Calculated properties

- (110)Si/SiO₂ structure, Si atom (bonded to 1 O at 1.64 Å and 3 Si at 2.34 to 2.38 Å; 3.2 Å from the defect's centre; 1.0 Å into the Si from the interface) at interstitial H (charge +1; 1.7 Å into the Si from the interface) in a stack: PBEsol ΔSCF on HSE06 geometries (remark: atoms' shifts narrowly missed their lab check; one small model of the interface; the frozen core made Si's shifts 12% too large in test molecules) Si 2p chemical shift relative to the same atom in the absence of the defect 0.54 eV, contribution of initial-state effects to the silicon 2p XPS shift compared with the same atom without the defect 0.56 eV, contribution of final-state screening to the silicon 2p XPS shift compared with the same atom without the defect -0.02 eV
- HfO₂/SiO₂ on strained Si₀.₅Ge₀.₅(001) with the in-plane lattice constant of Si, Si atom (bonded to 1 F at 1.61 Å, 2 Si at 2.37 to 2.44 Å and 1 Ge at 2.41 Å; bonded to the added F; 0.5 Å into the Si0.5Ge0.5 from the Si0.5Ge0.5/SiO2 interface at the channel's upper face) at a Si dangling bond (backed by two Si and one Ge) with added F (charge 0; 0.2 Å into the amorphous SiO2 from the Si0.5Ge0.5/SiO2 interface at the channel's upper face) in a stack: PBEsol ΔSCF on HSE06 geometries (remark: atoms' shifts narrowly missed their lab check; one small model of the interface; the alloy is an ordered stand-in; the frozen core made Si's shifts 12% too large in test molecules) Si 2p chemical shift relative to the same atom in the absence of the defect 0.91 eV, contribution of initial-state effects to the silicon 2p XPS shift compared with the same atom without the defect 0.80 eV, contribution of final-state screening to the silicon 2p XPS shift compared with the same atom without the defect 0.11 eV
- 4H-SiC (P63mc), Be on C's site, 4H polytype, charge -2, on the C site with 4 Si at 1.89 Å, atom: Si with 3 C at 1.91 to 1.92 Å and 1 Be at 1.95 Å, 1.9 Å from the defect: PBEsol ΔSCF on r2SCAN geometries (remark: such values missed their lab check; metastable, as the same atoms form a lower defect; the frozen core may make Si's shifts 10 to 20% too large) Si 2p core-level shift relative to the same site in the perfect crystal -2.09 eV, Si 2p core-level shift with respect to the site-averaged pristine bulk value -2.07 eV
- Si, substitutional Se atom complexed with the Ni interstitial (Se_Si–Niᵢ), charge +2, atom: Si with 3 Si at 2.35 Å and 1 Se at 2.49 Å, 2.5 Å from the defect: r2SCAN ΔSCF (remark: such values missed their lab check; one k-point can split like atoms by about 0.3 eV; the frozen core may make Si's shifts 10 to 20% too large; less sure, as charge may have moved towards the hole) Si 2p core-level shift (CLS) referenced to the ideal bulk crystal 1.31 eV, core-hole screening component of the silicon 2p XPS chemical shift vs. the defect-free crystal -0.12 eV
- SiO₂/4H-SiC (polar faces), Si atom (bonded to 3 C at 1.86 to 1.88 Å; 2.7 Å from the defect's centre; 0.9 Å into the 4H-SiC from the interface at the Si face (0001) of 4H-SiC) at interstitial H (charge 0; spin moment 1 μB; 1.2 Å into the amorphous SiO2 from the interface at the Si face (0001) of 4H-SiC) in a stack: HSE06 ΔSCF (remark: atoms' shifts narrowly missed their lab check; one small model of the interface; the mean of any spin-split line; the frozen core made Si's shifts 12% too large in test molecules) Si 2p XPS chemical shift from the mean binding energy in the defect-free 4H-SiC interior -0.42 eV
- corundum (Al₂O₃), La atom occupying an Al lattice site complexed with a Si atom occupying an Al lattice site (La_Al–Si_Al), charge +1, atom: Si with 6 O at 1.81 to 1.84 Å, part of the defect: PBEsol ΔSCF on r2SCAN geometries (remark: such values missed their lab check; the frozen core may make Si's shifts 10 to 20% too large) Si 2p core-level binding energy shift relative to substitutional Si on the Al site in charge state +1 -0.25 eV
- layer of SiO₂ on top of Si₃N₄, Si atom (bonded to 4 O at 1.62 to 1.64 Å; 2.8 Å from the defect's centre; 3.7 Å into the amorphous SiO2 from the other interface) at an O vacancy (charge +2; 5.1 Å into the amorphous SiO2 from the interface) in a stack: HSE06 ΔSCF (remark: atoms' shifts narrowly missed their lab check; one small model of the interface; the frozen core made Si's shifts 12% too large in test molecules; includes this model's interface dipole) Si 2p binding energy shift relative to the average inside the defect-free amorphous Si₃N₄ 2.86 eV
- amorphous SiO2 on amorphous InGaZnO4 (model 2), Si atom (bonded to 4 O at 1.58 to 1.78 Å; 2.8 Å from the defect's centre; 5.4 Å into the amorphous SiO2 from the interface) at an O vacancy (charge +2; 5.7 Å into the amorphous SiO2 from the interface) in a stack: r2SCAN ΔSCF on HSE06 geometries (remark: atoms' shifts narrowly missed their lab check; one small model of the interface; atoms move off their sites; the frozen core made Si's shifts 12% too large in test molecules) Si 2p binding energy shift relative to the average inside the defect-free amorphous SiO₂ 2.43 eV